Simulation summary

r2SCAN ΔSCF on r2SCAN+rVV10 geometries gives a C atom (bonded to 2 H, C and Ru, and to Mo of the surface) of intact adsorbed RuCpEt(CO)2 on bare Mo(110) (coverage 0.89 per nm²) (remark: not checked against measurements) a core-level C 1s binding-energy shift (relative to C bonded to 2 H, C and Ru in gaseous RuCpEt(CO)2, after adding the adsorbate-free surface's work function) of -0.79 eV, an initial-state part of the C 1s shift (relative to C bonded to 2 H, C and Ru in gaseous RuCpEt(CO)2, after adding the adsorbate-free surface's work function) of 1.64 eV and a final-state (screening) part of the C 1s shift (relative to C bonded to 2 H, C and Ru in gaseous RuCpEt(CO)2, after adding the adsorbate-free surface's work function) of -2.43 eV.
RPBE ΔSCF on r2SCAN+rVV10 geometries gives a C atom (in C2H5; bonded to 3 H and C, and to Ru of the surface; one of 2 alike) of reacted GaEt3 (split into C2H5Ga (on Al and Ru) and 2 × C2H5 (on Ru)) on bare RuAl(110) (coverage 1.00 per nm²) (remark: not checked against measurements; other products may be lower) a ΔBE (C 1s, adsorbate-free surface WF added) vs. C bonded to 3 H and C in TEGa gas of -0.43 eV.
HSE06 ΔSCF on r2SCAN+rVV10 geometries gives a C atom (in C2H6In; bonded to 3 H and In; one of 2 alike) of reacted InMe3 (split into C2H6In (on O) and CH3 (on Si)) on amorphous SiO2 with 4.1 Si-CH3 per nm² (coverage 0.69 per nm²) (remark: not checked against measurements; one small patch, and a learned potential made the glass; other products may be lower) a C 1s core-level shift relative to C bonded to 3 H and In in gas-phase InMe3 of -0.12 eV.
r2SCAN ΔSCF on r2SCAN+rVV10 geometries predicts that a C atom (in C3H9HfO3; bonded to 3 H and O; one of 3 alike) of the adsorbed product of the step O-H* + Hf(OMe)4 → O-Hf(OMe)3* + MeOH on α-Al₂O₃ (0001) (hydroxylated, bridging OH: 15.3 nm⁻²) (coverage 0.73 × 10¹⁴ cm⁻²) (remark: not checked against measurements; the product may have lower forms) has a C 1s BE shift referenced to C with 3 H and one O as bonded neighbours in Hf(OMe)4 vapour of -1.59 eV, an initial-state part of the C 1s shift (relative to C bonded to 3 H and O in gaseous Hf(OMe)4) of -0.78 eV and a final-state (screening) part of the C 1s shift (relative to C bonded to 3 H and O in gaseous Hf(OMe)4) of -0.81 eV.
r2SCAN ΔSCF on r2SCAN+rVV10 geometries predicts that a C atom (in C3H8HfN; bonded to 3 H and C) of the adsorbed product of the step O-H* + (O)2Hf(NEtMe)2* → (O)3Hf(NEtMe)* + HNEtMe (earlier: Hf(NEtMe)4 binds at O-H and loses NEtMe as HNEtMe, then the grafted group loses NEtMe as HNEtMe to another O-H) on hydroxylated monoclinic HfO2(-111), with 2.3 terminal OH and 2.3 bridging OH per nm² (coverage 0.76 per nm²) (remark: not checked against measurements; the product may have lower forms) has a C 1s core-level shift vs. C bound to 3 H and another C in gas-phase TEMAH of 0.02 eV, an initial-state part of the C 1s shift (relative to C bonded to 3 H and C in gaseous Hf(NEtMe)4) of 0.88 eV and a final-state (screening) part of the C 1s shift (relative to C bonded to 3 H and C in gaseous Hf(NEtMe)4) of -0.86 eV.
RPBE ΔSCF on r2SCAN+rVV10 geometries predicts that a C atom (bonded to H, 2 C and Ru, and to Ru of the surface) of intact adsorbed RuCp2 on O-precovered Ru(0001) (0.25 ML, hcp sites, 2×2) (coverage 0.99 × 10¹⁴ cm⁻²) (remark: not checked against measurements) has a work-function-corrected C 1s BE shift (adsorbate-free surface Φ added) relative to C bonded to H, 2 C and Ru in gas-phase Ru(C5H5)2 of -0.44 eV.
HSE06 ΔSCF on r2SCAN+rVV10 geometries gives a C atom (in C9H17HfN2; bonded to 3 H and N; one of 4 alike) of the adsorbed product of the step HfCp(NMe2)3 → Hf(C5H5)(NMe2)2* + NMe2* on bare Si(100), with buckled dimers (p(2×2)) (coverage 0.85 per nm²) (remark: not checked against measurements; the product may have lower forms) a BE(C 1s) − BE(C 1s of C bound to 3 H and one N in gas-phase HfCp(NMe2)3) of -0.02 eV.
RPBE ΔSCF on r2SCAN+rVV10 geometries predicts that a C atom (bonded to 3 H and O) of intact adsorbed MeOH on O-covered Ir(111) (0.25 ML, fcc sites, 2×2) (coverage 0.98 × 10¹⁴ cm⁻²) (remark: not checked against measurements) has a core-level C 1s binding-energy shift (relative to C bonded to 3 H and O in gaseous MeOH, after adding the adsorbate-free surface's work function) of -0.91 eV.
PBEsol ΔSCF on r2SCAN+rVV10 geometries gives a C atom (bonded to 3 H and N; one of 8 alike) of intact adsorbed Zr(NMe2)4 on bare (100) face of TiN (coverage 0.86 × 10¹⁴ cm⁻²) (remark: not checked against measurements; the hole is probably overscreened in this small cell) a C 1s binding energy plus the adsorbate-free surface's work function, minus the 1s binding energy of C bonded to 3 H and N in gas-phase Zr(NMe2)4 of -1.58 eV.